First-principles data

BeTl2GeTe4 [Fmm2] | GGA-PBEsol | total energy with respect to the I-42m configuration with 100% unlike-atom pairs: 12.11 meV atom⁻¹